Calculated properties

At the r2SCAN level, a dilute Nb dopant on a Ru site in hexagonal B3 Ru2 (space group P6₃/mmc) (remark: with a chemical potential of -0.76 eV for the replaced atom) shows an enthalpy of solution from the pure element of -0.44 eV.
At the r2SCAN level, Ni at infinite dilution in rock-salt ZrN (remark: it replaces N; with a chemical potential of -3.43 eV for the replaced atom) shows an enthalpy of solution from the pure element of 1.35 eV.
According to r2SCAN, Cu at infinite dilution in orthorhombic B1 Co1 Mo1 (space group Pnma) (remark: it replaces Co; with a chemical potential of 0.0 eV for the replaced atom) has an enthalpy of solution from the pure element of 0.89 eV.
According to r2SCAN, Ga at infinite dilution in cubic Cr1 Ge1 (space group P2₁3) (remark: it replaces Ge; with a chemical potential of 0.0 eV for the replaced atom) has an enthalpy of solution from the pure element of -0.17 eV.
At the r2SCAN level, a dilute B solute on C's site in Y4C5 (space group Pbam) (remark: with a chemical potential of -0.58 eV for the replaced atom) shows an enthalpy of solution from the pure element of -0.54 eV.
At the r2SCAN level, Zr at infinite dilution in B2 NiAl (remark: it replaces Al; with a chemical potential of -1.14 eV for the replaced atom) shows an enthalpy of solution from the pure element of -0.03 eV.
At the r2SCAN level, a dilute Al solute in TiTaC2 (space group P4/mmm) (remark: it replaces Ti; with a chemical potential of -2.14 eV for the replaced atom) shows an enthalpy of solution from the pure element of 0.64 eV.
At the r2SCAN level, Pd at infinite dilution in tetragonal Ca1 Ni4 Sn2 (space group I4/mcm) (remark: it replaces Ni; with a chemical potential of -0.07 eV for the replaced atom) shows an enthalpy of solution from the pure element of -0.51 eV.